First-principles data

We ran r²SCAN on monoclinic strontium zirconium titanium oxide (Sr2ZrTiO6) (Pm, No. 6) and found that its average distance from Ti to its 5 nearest neighbors is 1.934 angstrom and its average distance from Zr to its 5 nearest neighbors is 2.044 angstrom.